{"formula": "Ti12Rh8Au5", "sg": "I4/mmm", "xc": "DFT-r2SCAN", "energy of formation [eV/atom]": -0.66}
{"formula": "CuTi8Sn7F48", "sg": "P4/mmm", "xc": "DFT-r2SCAN", "density [g/cm³]": 3.02, "energy above competing phases [meV/atom]": 57}
{"formula": "CsAl3Sb2Te2", "sg": "P42/mmc, no. 131", "xc": "r2SCAN+rVV10", "theoretical band gap [eV]": 1.38}
{"formula": "Pd3S8", "sg": "R-3, no. 148", "xc": "r2SCAN+rVV10", "energy of formation [eV/atom]": -0.25}